crystal; space group; case; theory; remark; result
monoclinic Ba2CPNI2; Cm, no. 8; -; PET-OMat-S (machine-learned potential); -; "shear modulus (Hill average) 6.05 GPa; Young's modulus (Hill average) 16.58 GPa; highest zone-centre vibration of the computed cell 1848 cm⁻¹; Poisson's ratio (Hill average) 0.370; longitudinal speed of sound in a polycrystal 2.736 km/s; transverse speed of sound in a polycrystal 1.241 km/s"
cubic HfFe4Zn; F-43m, no. 216; -; PBEsol; -; "density of states within about 0.4 eV of the Fermi level 0.837 states/eV per atom; spin polarisation near the Fermi level -5.12 %; largest spin moment on one atom 1.552 μB"
monoclinic HfZrAl3; Cc, no. 9; 2:2 superlattice; HSE06; -; calculated band gap 0.0 eV
CaMgSbI; -; sheet, two layers, parallel, I over Ca; HSEsol; -; calculated smallest direct gap 2.732 eV
rhombohedral Sc2SbS; R-3m, no. 166; -; MS2; -; density of states within about 0.4 eV of the Fermi level 0.430 states/eV per atom
monoclinic Cd2Ti4SiC; P2/c, no. 13; 2:2 superlattice; r2SCAN; -; density of states within about 0.4 eV of the Fermi level 0.608 states/eV per atom
Ca2Ni3CuSiGe; P3m1; 2 + 2 superlattice; r2SCAN; -; density of states within about 0.4 eV of the Fermi level 0.487 states/eV per atom
BaSrMg2Si2; P4mm; -; PET-OMAD-S (machine-learned potential); -; volume 26 Å³/atom
hexagonal Zr2Mn2GaGeC2; P-6m2, no. 187; 1:1 superlattice; PET-OMat-S (machine-learned potential); -; "elastic constant C44 89.28 GPa; highest zone-centre vibration of the computed cell 589.5 cm⁻¹; Poisson's ratio (Hill average) 0.266; longitudinal speed of sound in a polycrystal 5.846 km/s; transverse speed of sound in a polycrystal 3.303 km/s; elastic Debye temperature 455.0 K"
NbS2H; -; free-standing 2D crystal, bilayer, 180° twist, S on top of Nb; rev-vdW-DF2; -; electron affinity 4.6 eV
monoclinic KInS2; C2, no. 5; -; PBEsol; -; electron effective mass 0.36 m_e
Fe3Pt4Ni; I4/mmm; -; r2SCAN; -; "density of states within about 0.4 eV of the Fermi level 0.600 states/eV per atom; spin polarisation near the Fermi level -52.32 %; largest spin moment on one atom 3.468 μB; orbital moment of the most magnetic element 0.065 μB"
B19 WIr; Pmma; -; LAK; -; calculated band gap 0.0 eV
monoclinic NbP2; C2/m, no. 12; -; rVV10; doubtful: it includes the strain energy of another functional's geometry; formation energy -0.6 eV/atom
trigonal MnSeS; P-3m1, no. 164; 4:4 superlattice; PBEsol+DMFT; -; "largest lasting moment of a d shell in the paramagnet 3.025 μB; largest instantaneous moment of a d shell 3.279 μB"
Zn2Cd2S2SeTe; C2; 1 + 1 superlattice; HSE06; -; "density 5.090 g/cm³; mean distance to the nearest neighbour 2.469 Å; lattice constant a 8.267 Å; lattice constant b 11.86 Å; lattice constant c 5.858 Å; β of the conventional cell 134.7 °"